DFT results

compound & symmetry & theory & principal refractive index at 589 nm (axis inclined 38° to c) & 589 nm refractive index along an indicatrix axis inclined at 14° to a & refractive index for 589 nm light polarised parallel to the b-axis \\
\hline
NaSrMnBr5 & C2/c & r²SCAN+U+rVV10 shifted to the HSE06 gap & 1.74 & 1.74 & 1.75 \\